crystal; symmetry; theory; remark; electron effective mass m* [m_e]
Al2Ga2P3As; #38; SCAN; doubtful: the result may have an error that comes from the set-up or the analysis; 0.29